Simulation summary

We ran r2SCAN+rVV10 on CrTeCl (space group I41md) and found that its mean electron effective mass is 0.86 electron masses. We ran r2SCAN+rVV10 on TlSn2I5 (space group I4/mcm) and found that its mean electron effective mass is 0.33 electron masses.